bare Cu(111), ordered monolayer of the alcohol C12H26O (R-OH → RO* + ½ H2, R = dodecyl), 5.21 molecules per nm², 2 per cell by BEEF-vdW on rev-vdW-DF2 geometries (remark: not checked against measurements) => reaction energy per molecule (from the uncoated surface and the gas, negative if favourable) -0.56 eV, work function of the uncoated surface 4.99 eV
bare W(110), ordered monolayer of the phosphonic acid C8H19O3P (R-PO(OH)2 → RPO3* + H2, R = octyl), 4.04 molecules per nm², 2 per cell by optB88-vdW on rev-vdW-DF2 geometries (remark: not checked against measurements) => reaction energy per molecule (from the uncoated surface and the gas, negative if favourable) -4.30 eV
pristine (0001) face of the α polymorph of Al<sub>2</sub>O<sub>3</sub>, ordered monolayer of the carboxylic acid C19H38O2 (R-COOH → RCOO* + H*, R = octadecyl, H* on a surface anion), molecular coverage 5.11 nm⁻², 1 per periodic cell by BEEF-vdW on rev-vdW-DF2 geometries (remark: not checked against measurements) => reaction energy per molecule (from the uncoated surface and the gas, negative if favourable) -3.01 eV
bare Mo(110), ordered monolayer of the carboxylic acid C11H5F17O2 (R-COOH → RCOO* + ½ H2, R = 1H,1H,2H,2H-perfluorodecyl), 3.58 molecules per nm², 1 per cell by rev-vdW-DF2 (remark: not checked against measurements; a carboxylate has bent over, and binds through its carbon too) => reaction energy per molecule (from the uncoated surface and the gas, negative if favourable) -2.93 eV, reaction energy per area (from the uncoated surface and the gas, negative if favourable) -10.5 eV/nm²